Calculated properties

## MgZrPd₂ (110) (P4/mmm, No. 123), slab thickness = 4.5 Å
DFT-r2SCAN results
electronic DOS in a window of about ±0.2 eV centered on the Fermi energy: 0.551 states/eV per atom